BaTaN2 in R-3m by PBEsol (remark: without LO-TO splitting) => maximum zone-center phonon frequency (no LO-TO splitting) 564 cm-1